First-principles data

formula, symmetry, system, method, result
trigonal VMoN₂, P3m1, -, PET-OMat-S (machine-learned potential), bulk modulus B_0 343 GPa
monoclinic CoPdSi₂, P2₁, -, DFT (LDA), DOS at the Fermi level 0.443 states/eV per atom
HfThSi2O8, I-4m2, "F substituting for O (site 1 of 2), 1 in 24", DFT (PBEsol), total spin magnetic moment of the cell 1 μB
rock-salt ScN, Fm-3m, "(001) surface, 11.3 Å film", DFT (r2SCAN), conduction band minimum below the vacuum level 3.28 eV